Simulation summary

Formula, System, Functional, Remark, In 1s XPS binding energy shift (initial-state approximation) referenced to the mean of all In sites in the defect-free film [eV], Initial-state ΔBE(In 1s) vs. the same atom without the defect [eV]
amorphous In-Zn oxide (In:Zn = 2:1), "In atom (with a share of the trapped electrons; neighbours O at 2.12, 2.19, 2.19, 2.32 and 2.34 Å; nearest metal In at 2.87 Å; 2.07 Å from the defect) at an O vacancy holding one H (charge -1; as H on metal; the missing O was bonded to 3 In; nearest metals In at 1.8 Å, In at 2.1 Å, In at 2.7 Å, In at 3.5 Å and In at 3.6 Å)", r2SCAN meta-GGA, "not checked against measurements; a learned potential made the glass; it may ionize in a larger cell; metals trap two of the electrons, and in HSE06 such forms are almost never as stable as charge +1; without the cell's charged background, about 0.2 eV higher per unit of positive charge; with the core hole its sign may differ", -0.05, 0.26
amorphous In-Ga mixed oxide with a molar In-to-Ga ratio of 2:1, "In atom (bonded to 6 O; 3.42 Å from the defect) at interstitial H (charge -1; as a hydroxyl; nearest metals In at 2.5 Å, Ga at 2.6 Å, In at 2.6 Å, In at 2.7 Å and In at 3.3 Å)", r2SCAN meta-GGA, "not checked against measurements; a learned potential made the glass; metals trap two of the electrons, and in HSE06 such forms are almost never as stable as charge +1; without the cell's charged background, about 0.2 eV higher per unit of positive charge; with the core hole its sign may differ", -0.39, -0.03